Calculated properties

Task: estimate the GFN1-xTB (tight binding) result for GaB<sub>3</sub>N<sub>2</sub>P<sub>2</sub> (space group Imm2) (-0.8% biaxial strain parallel to (010)).
Answer: energy relative to the unstrained cell 1.696 meV/atom and mean in-plane stress, positive in tension -2.441 GPa

Q: What does SevenNet-l3i5+D3(BJ) (machine-learned potential) give for α-Bi<sub>2</sub>SeO<sub>5</sub> (space group Aem2) (+1% axial strain in the [001] direction)?
A: The energy relative to the unstrained cell is 0.450 meV/atom and the uniaxial stress, positive in tension is 0.902 GPa.

Q: What does PET-MAD-S 1.6 (machine-learned potential) give for Pb2SeTe (space group R-3m) (+2% biaxial strain in the (0001) plane, other dimensions held)?
A: The energy relative to the unstrained cell is 7.293 meV/atom and the mean in-plane stress, positive in tension is 1.740 GPa.

Task: estimate the PBE result for Hf<sub>3</sub>Ti<sub>2</sub>N<sub>5</sub> (space group R-3m) ((0001) plane strained biaxially by -2.4%, remaining dimensions unchanged) (remark: doubtful).
Answer: energy relative to the unstrained cell 25.59 meV/atom

Q: What does PET-MAD-S 1.6 (machine-learned potential) give for ScGaAl<sub>2</sub>N<sub>4</sub> (space group Pm) (-1.6% biaxial strain parallel to (001))?
A: The energy relative to the unstrained cell is 6.038 meV/atom and the mean in-plane stress, positive in tension is -5.252 GPa.

Q: What does PBEsol give for B20 cobalt monogermanide (shear strain of +1.8% between the [001] and [110] directions)?
A: The energy relative to the unstrained cell is 1.160 meV/atom and the shear stress is 1.736 GPa.

Q: What does rev-vdW-DF2 give for Ge<sub>2</sub>BiSbSe<sub>5</sub> (space group R3m) (-1% biaxial strain parallel to (0001))?
A: The energy relative to the unstrained cell is 1.587 meV/atom and the mean in-plane stress, positive in tension is -0.837 GPa.

Task: estimate the LDA result for rubidium fluoride (RbF) (space group Fm-3m) (+2% axial strain in the [110] direction).
Answer: energy relative to the unstrained cell 0.679 meV/atom and uniaxial stress, positive in tension 0.654 GPa

Task: estimate the PBE result for a free-standing 2D crystal of tin selenide (SnSe) (biaxially strained in plane by +1.5%).
Answer: energy relative to the unstrained cell 4.454 meV/atom and mean in-plane stress, positive in tension 0.986 N/m

Task: estimate the rigid-ion Morse (force field) result for zinc silicate-II (shear strain of +6.75% between the [110] and [001] directions).
Answer: energy relative to the unstrained cell 11.82 meV/atom and shear stress 4.930 GPa

Task: estimate the PET-OMat-S (machine-learned potential) result for Ni4GeSi3 (space group Pm) (+1.2% biaxial strain in the (001) plane).
Answer: energy relative to the unstrained cell 2.499 meV/atom and mean in-plane stress, positive in tension 2.606 GPa

Q: What does GFN1-xTB (tight binding) give for InGa<sub>3</sub>P<sub>4</sub> (space group R3m) ((0001) plane strained biaxially by +3%, remaining dimensions unchanged)?
A: The energy relative to the unstrained cell is 20.07 meV/atom and the mean in-plane stress, positive in tension is 4.316 GPa.

Task: estimate the PET-OMat-S (machine-learned potential) result for HfZr<sub>3</sub>N<sub>4</sub> (space group P-6m2) (-2.25% biaxial strain parallel to (0001)).
Answer: energy relative to the unstrained cell 20.86 meV/atom and mean in-plane stress, positive in tension -12.55 GPa

Q: What does AM05 give for Hg<sub>4</sub>ZnTe<sub>5</sub> (space group I-4m2) (+1.5% biaxial strain parallel to (110))?
A: The energy relative to the unstrained cell is 1.890 meV/atom and the mean in-plane stress, positive in tension is 0.606 GPa.

Task: estimate the PET-OMAD-S (machine-learned potential) result for Mg4ZnO5 (space group I4/m) (-1% biaxial strain in the (001) plane).
Answer: energy relative to the unstrained cell 1.916 meV/atom and mean in-plane stress, positive in tension -3.325 GPa

Q: What does SevenNet-l3i5 (machine-learned potential) give for monoclinic ZrO2 (space group P21/c) (+1.2% uniaxial strain along [100])?
A: The energy relative to the unstrained cell is 1.038 meV/atom and the uniaxial stress, positive in tension is 2.309 GPa.

Q: What does SevenNet-l3i5+D3(BJ) (machine-learned potential) give for InAlPSb (space group Pmm2) (-0.75% biaxial strain parallel to (010))?
A: The energy relative to the unstrained cell is 1.070 meV/atom and the mean in-plane stress, positive in tension is -0.845 GPa.

Task: estimate the PBEsol result for CuPt-ordered In<sub>2</sub>AsSb (-0.75% biaxial strain parallel to (10-10)).
Answer: energy relative to the unstrained cell 0.963 meV/atom and mean in-plane stress, positive in tension -0.657 GPa

Task: estimate the PET-OMat-S (machine-learned potential) result for RuIrNiCu (space group Pmm2) (-1% axial strain in the [100] direction).
Answer: energy relative to the unstrained cell 1.374 meV/atom and uniaxial stress, positive in tension -3.466 GPa

Task: estimate the PBEsol result for a free-standing 2D crystal of In<sub>2</sub>TeSe (uniaxial strain of +2% in the sheet plane, transverse to the shortest primitive vector, no Poisson relaxation).
Answer: energy relative to the unstrained cell 2.198 meV/atom and uniaxial stress, positive in tension 0.937 N/m

Task: estimate the EAM (force field) result for Ta<sub>7</sub>Co<sub>6</sub> (space group R-3m) (shear strain of +1.5% between the [0001] and [11-20] directions).
Answer: energy relative to the unstrained cell 0.237 meV/atom and shear stress 0.348 GPa

Task: estimate the PET-MAD-S 1.6+D3(BJ) (machine-learned potential) result for InGaZnO4 (space group R3m) (+0.8% uniaxial strain along [11-20]).
Answer: energy relative to the unstrained cell 0.343 meV/atom and uniaxial stress, positive in tension 1.241 GPa

Q: What does MACE-MPA-0 (machine-learned potential) give for CoNi<sub>3</sub>Si<sub>4</sub> (space group Pm) (shear strain of +3% between the [100] and [010] directions)?
A: The energy relative to the unstrained cell is 4.348 meV/atom and the shear stress is 3.881 GPa.

Task: estimate the MEAM (force field) result for hcp yttrium (-1.2% biaxial strain parallel to (0001)).
Answer: energy relative to the unstrained cell 2.679 meV/atom and mean in-plane stress, positive in tension -1.102 GPa